Simulation summary

Crystal  Space group  System  Theory  Binding energy relative to the Fermi level [eV]  Core-level shift [eV]  Initial-state term of the binding energy shift ΔEB [eV]  Screening correction to the initial-state core-level shift [eV]
Fe2MnAl  I4mm  Mn 2p core level, reference: ferromagnetic MnP, in space group 62  r2SCAN  638.55  -0.15  -0.50  0.35